First-principles data

- Ta (tantalum metal) in Im-3m, Sb randomly substituted for Ta, 12.0 defects per 100 lattice sites: r2SCAN on PBEsol geometries Fermi-level DOS per atom 0.87 states/(eV atom)
- TiN(111) where the next N layer is entirely NH, reaction N-H* + Ta(NMe2)5 → N-Ta(NMe2)4* + HNMe2 (first ligand exchange), 0.93 nm² slab cell: r2SCAN+rVV10 (remark: this method missed its lab check on barriers; crowded by its periodic images; includes a rearrangement after desorption; the path was followed in a higher electronic state) effective energy barrier including the desorption step (largest climb from any state to any later state) 1.94 eV
- amorphous gallium-zinc oxide (5:1 Ga:Zn), Ga atom (bonded to 4 O; 3.07 Å from the defect) at an O vacancy with one H 2.2 Å away (charge -1; as H on metal; the missing O was bonded to 2 Ga and 1 Zn; the metals nearest to the vacant site are Ga at 1.4 Å, Ga at 1.6 Å, Zn at 2.4 Å, Ga at 2.7 Å and Zn at 3.1 Å): HSE06 on r2SCAN geometries (remark: such values missed their lab check; a learned potential made the glass; metals trap two of the electrons; the sign means little, as η is near 1) C_Q (e²qQ/h) of ⁷¹Ga -19.1 MHz
- CH4 on an a-Ta2O5 surface with an OH density of 4.7 nm⁻², non-dissociative adsorption, θ = 0.79 nm⁻²: HSE06-D3//r2SCAN+rVV10 (remark: not checked against measurements; one small patch, and a learned potential made the glass; the surface is metastable, as it has a lower form) energy of adsorption, negative when adsorption is favorable -0.30 eV
- amorphous indium-gallium oxide (1:5 In:Ga), Ga atom (bonded to 5 O at 1.85 to 2.03 Å), melt-quench model no. 6, without defects: r²SCAN (remark: such values missed their lab check; a learned potential made the glass) C_Q (e²qQ/h) of ⁷¹Ga 11.3 MHz, EFG asymmetry parameter η 0.49
- the reaction Ru(cod)(CO)3* → Ru(cod)(CO)2* + CO* on Ru(0001) precovered with 10.1 H per nm², 1.59 nm² cell, cod: 1,5-cyclooctadiene: harmonic transition-state theory on r2SCAN+rVV10//rev-vdW-DF2 (remark: the same calculation in rev-vdW-DF2 missed its lab check on clean surfaces' barriers; a bond is so stretched that an adsorbate may be little more than its pieces; a ligand is bound by another atom than usual; the search may have missed a lower arrangement of the layer; may be too fast, as any rise to the separated fragments isn't counted) log10 of the rate constant of the forward reaction in s⁻¹ at 200 °C 12.1, log10 of the rate constant of the forward reaction in s⁻¹ at 300 °C 12.2, log10 of the rate constant of the forward reaction in s⁻¹ at 400 °C 12.3
- hydroxylated (101) face of α-cristobalite SiO2 with 4.9 OH nm⁻² present as single silanols, band of the Si-O stretch of OH bonded to Si (mixed with the bend of OH bonded to Si; motion of the slab's own bonds; the higher in wavenumber of 2 such; 2 modes per cell) at the reacting site before the step O-H* + Hf(MeCp)2Me(OMe) → O-Hf(MeCp)2Me* + MeOH, lateral cell size 1.6 nm²: PBEsol average length of the bonds undergoing the stretching vibration 1.641 angstrom
- InP (indium(III) phosphide) in F-43m, ordered alloy formed by replacing 1 out of every 8 In atoms with B, cell formula In7BP8, SG F-43m, charge 0, tensile axis [111], other σ_ij = 0: PBEsol true stress at 6.6% elongation 6.57 GPa
- α-aluminum oxide in R-3c, Cl-Cl pair (Cl_O–Cl_O), charge +1, spin 1/2, about C1 symmetry, nucleus: O with 4 Al at 1.80 to 2.01 Å, 1.8 Å from the atom with the most spin: DD-PBE0 on HSE06 geometries (remark: this charge is never the stable one) ¹⁷O Fermi contact term -56.7 MHz, electron–nuclear dipolar coupling constant T for ¹⁷O (A∥ = A_iso + 2T) -5.36 MHz, site spin magnetisation (Voronoi-cell integration) 0.037 electrons
- wurtzite AlN in P63mc, Be on Al's site next to Hf on Al's site, charge -1, spin 1/2, about C1 symmetry, nucleus: N with 4 Al at 1.87 to 1.90 Å, 3.5 Å from the atom with the most spin: HSE06 ¹⁴N A-tensor eigenvalue of smallest magnitude 17.0 MHz, principal component of A(¹⁴N) with the second-largest magnitude 17.0 MHz, largest-magnitude principal value of the ¹⁴N hyperfine tensor 20.7 MHz, core-polarization contribution to the ¹⁴N isotropic hyperfine coupling constant -0.80 MHz
- wurtzite gallium(III) nitride in P6_3mc, F in an interstitial position, net charge -1 e: r2SCAN + T-matrix (remark: not checked against measurements; the defect's scattering is probably a little low; a charged defect's resonance can depend on the cell's size) f_res,min from the phonon scattering phase shifts, sharp or broad resonance 7.5 THz
- F on the O sublattice in amorphous HfO2/amorphous SiO2 between TiN(001) electrodes with 1.7 excess O per square nanometre, 5.4 Å from the electrode's outer plane at interface 1 (with the amorphous HfO2), in the amorphous HfO2, at a site bonded to 4 Hf, 8.6×10¹³ per cm²: LAK (remark: one site in one model; includes another atom's leaving its site; includes a wider rearrangement of the stack; not checked against measurements) formation energy at the metal gate Fermi level, chemical potentials from F2 and O2 molecules -0.07 eV
- free-standing (010) slab of polar orthorhombic (Pca21) ZrO2 with 6 cation layers, polar axis along c, 2×1 supercell, clean surfaces, 1 Sr substituting for Zr in the second cation layer, 1 O vacancy, both per 54 Å² supercell: one-shot HSE06 on r2SCAN+rVV10 orbitals and geometries (remark: not checked against measurements; the k-mesh can miss a band edge) ionization energy of the surface near the dopants 8.00 eV, ionization energy at the surface far from the dopants 8.81 eV, electron affinity (E_vac − E_C), near-dopant face 2.79 eV, electron affinity (E_vac − E_C), far face 3.60 eV, calculated band gap (counting any surface states) 5.21 eV
- W (tungsten) in Pm-3n, I in an interstitial position, p(I2) = 1 bar, compound formation neglected: r²SCAN (remark: not checked against measurements; the small cell strains the interstitial, raising its energy) log10 of the iodine solubility (atoms per host atom) at 100 °C -168.7, log10 of the iodine solubility (atoms per host atom) at 400 °C -95.7, log10 of the iodine solubility (atoms per host atom) at 800 °C -61.8
- Pt (platinum) in Fm-3m, unsupported 0.68-nm-thick nanosheet with (111) faces, made, 3 atomic planes, ordered array of 7.5 F adatoms per nm² on the upper surface, at 300 K, current flow in the [10-1] direction: PBEsol + non-self-consistent spin-orbit coupling (remark: not checked against measurements) ballistic conductance normalised to width 11.2 G₀/nm, ballistic conductance normalised to cross-sectional area 1.28 ×10¹⁵ S/m², conductance per unit cross section relative to bulk in the ballistic limit 0.727, conductivity ratio σ/σ_bulk assuming equal, constant relaxation times 0.646, ballistic conductance ratio G/G_clean (same crystallographic direction) 0.801
- amorphous indium-gallium oxide (3:1 In:Ga), In atom (bonded to 5 O; 2.90 Å from the defect) at interstitial H (charge +1; as a hydroxyl; nearest metals In at 2.6 Å, Ga at 2.6 Å, Ga at 2.7 Å, In at 2.9 Å and In at 2.9 Å): HSE06 on r2SCAN geometries (remark: such values missed their lab check, which had only other elements; a learned potential made the glass) ¹¹⁵In NMR quadrupolar coupling parameter C_Q -104 MHz
- monoclinic hafnia, Mg-In pair (Mg_Hf–In_Hf), energetically preferred configuration in each charge state: DD-r2SCAN (remark: not checked against measurements) Ω_rel for q = -1 with E_F at the valence-band maximum 3.8 Å3, relaxation volume in charge state -1 with the Fermi level at the conduction band minimum 2.6 Å3, biaxial strain coefficient of the formation energy ((001) plane, tensile strain positive) in charge state -1, Fermi energy at the valence-band maximum -46 meV/%, rate of change of formation energy with axial tensile strain, stress applied along [100] only, charge -1, electron chemical potential at the valence band maximum -96 meV/%
- amorphous In-Ga-Zn-O (In:Ga:Zn = 1:4:1), Ga atom (bonded to 5 O; 3.72 Å from the defect) at an O vacancy with one H 2.6 Å away (charge -1; as H on metal; the missing O was bonded to 1 In and 2 Ga; the metals nearest to the vacant site are Ga at 1.4 Å, In at 1.9 Å, Ga at 2.1 Å, Zn at 3.1 Å and Ga at 3.4 Å): LAK on r2SCAN geometries (remark: such values missed their lab check; a learned potential made the glass; metals trap two of the electrons, and in HSE06 such forms are almost never as stable as charge +1) C_Q (e²qQ/h) of ⁷¹Ga 11.0 MHz
- P-doped amorphous SiO2 (PSG) with eight Si atoms for every P atom (simulation cell Si32P4O74), reaction Si-O + H2S → Si-SH + H-O of one molecule with one Si-O bond, one site picked for a low-lying product, d(Si–O) = 1.63 Å, ∠Si–O–Si = 137°, attacked Si bound to 4 O, leaving O to 2 Si: r2SCAN+rVV10 (remark: the glass is a bond-switching model) ZPVE contribution to the reactant-complex energy (w.r.t. the infinitely separated molecule and glass) 0.03 eV, zero-point correction to E_TS, with the free gas and the empty glass as reference 0.03 eV, reaction-energy zero-point correction ΔZPE (free gas and pristine glass as reference) 0.13 eV
- wurtzite AlN with Si on 6.25% of the cation sites and compensating vacancies on 2.08% of the cation sites, (0001) film at +1% biaxial strain, one quasi-random Al44Si3N48 cell, uniform polarization reversal through the layered hexagonal structure: r²SCAN (remark: the same calculation in r2SCAN+rVV10 missed its lab check; real films switch at far lower fields) intrinsic switching field from the maximum slope of the energy path, forward 33.5 MV/cm, intrinsic E_c from the steepest slope of the path (backward) 33.6 MV/cm
- Cu (copper) in Fm-3m, Hf randomly substituted for Cu, concentration of 2.9 per 100 host sites, no thermal vibrations, isotropic average: PBEsol + Kubo-Greenwood residual resistivity ρ_0 25.7 micro-ohm cm, residual resistivity per unit defect concentration 8.9 μΩ cm per % of sites
- monoclinic gallium(III) oxide, Ti-Ge pair (Ti_Ga–Ge_Ga), charge +1, spin 1/2, on the Ga site with 4 O at a mean 1.84 Å and the Ga site with 6 O at a mean 2.00 Å, about C1 symmetry, nucleus: Ga with 4 O at 1.83 to 1.87 Å, 3.43 Å from the atom with the most spin: HSE06 (remark: rough, as it's sensitive to the k-mesh; the isotropic part lacks core polarization) ⁶⁹Ga isotropic hyperfine coupling 11.8 MHz, ⁶⁹Ga anisotropic hyperfine parameter b (A∥ = a + 2b) 0.66 MHz
- Sn6 cluster on Ag(111), most stable of the structures adsorbed flat: r2SCAN+rVV10 shortest intracluster Sn–Sn distance 2.97 angstrom, shortest interatomic distance to Ag in the surface 2.85 angstrom, sum of the Bader charges of the cluster atoms 0.98 e, Hirshfeld-partitioned net spin moment on the supported cluster 0.0 μ_B, adhesion energy from a single-point free-cluster reference at the supported geometry (positive if bound) 8.09 eV
- bare (10-10) facet of hexagonal wurtzite ZnO, C atom (in C4H13N2Si; bonded to 3 H and N; one of 4 alike) of the adsorbed product of the step SiH(NMe2)3 → SiH(NMe2)2* + NMe2*, adsorbed at a surface density of 0.75 × 10¹⁴ per cm²: HSE06 ΔSCF on r2SCAN+rVV10 geometries (remark: its lab check passed, but had no case like this; the product may have lower forms) C 1s binding energy (referenced to the vacuum level of the adsorbate-free surface, calibrated to one measured line) 291.87 eV
- glassy ZrSiO4, reaction Zr-O + NH3 → Zr-NH2 + H-O of one molecule with one Zr-O bond, mean from a sample of 3 typical bonds: r2SCAN on r2SCAN+rVV10 geometries (remark: the same calculation in r2SCAN+rVV10 missed its lab check on reaction energies; a learned potential made the glass; the search is unsure in glasses with a metal; at some sites the attacked bond doesn't fully break; at some sites it includes a lasting rearrangement of the glass) E(product) − E(empty glass) − E(free molecule) 1.20 eV
- zinc-blende aluminium phosphide, Ta-on-Al substitution, charge q = 0, 2S = 2: PBEsol (partly with r2SCAN force constants) + T-matrix (remark: not checked against measurements; leaves out scattering by the defect's spin or reorientation) f_res,min from the phonon scattering phase shifts, sharp or broad resonance 2.0 THz
- the reaction CH3CH2OH* → CH3CHOH* + H* on Rh(111) precovered with 1.9 (EtCp) per nm², 1.57 nm² cell: RPBE//rev-vdW-DF2 (remark: any barrier to entering the layer is left out) transition-state energy relative to the gas-phase reactant 0.83 eV
- clean In0.5Ga0.5As(110) slab, C atom (bonded to O, and to Ga of the surface) of intact adsorbed CO, adsorbed at a surface density of 0.69 × 10¹⁴ per cm²: PBEsol ΔSCF on r2SCAN+rVV10 geometries (remark: not checked against measurements; the alloy is an ordered stand-in; less sure, as electrons probably drifted into a level that the hole pulls down) C 1s binding energy shift relative to C bonded to O in gas-phase CO -4.47 eV
- Ge(110), with one H on each top Ge atom, after adsorbing 26.5 O per nm², reaction H2O(g) → O(surface) + H2(g), 1.36 nm² cell: HSE06//r2SCAN+rVV10 (remark: r2SCAN+rVV10 missed its lab check on metals; a rebuilt layer, which a real surface needn't reach) mean energy change of the reaction on going from zero to this coverage 0.15 eV
- pristine (0001) facet of hexagonal-phase La2O3, surface O atom (bonded to 4 La; 0.9 Å below the adsorbate-free surface's top heavy atom; one of 3 alike) beside reacted hexafluorobutadiene (split into 3 × F (on La) and C4F3 (on La and O)), adsorbed at a surface density of 0.83 × 10¹⁴ per cm²: r2SCAN+rVV10 (remark: other products may be lower) min. O-La bond distance 2.33 angstrom, longest O–La bond length 2.59 angstrom
- reaction Al(C2H5)Cl* → AlCl* + C2H5* on Al/Cu-terminated θ-CuAl2(101): RPBE//rev-vdW-DF2 activation energy from the adsorbed reactant 0.89 eV
- aqueous-phase oxidation of Al(OH)2(H2O)-NH2 (a model cluster for AlN) with Br2 at the Al-N bond, 3 additional explicit water molecules, 1 M etchant, stepwise oxidation: ωB97M-V/SMD//B3LYP-D4 (remark: this method missed its lab check; no saddle was found, so a constrained structure stands in for it; includes the metal's uptake of water; the metal may hold too few waters) electronic energy of transition state 2, where the bromine–bromine bond breaks, relative to infinitely separated reactants -50.8 kJ mol⁻¹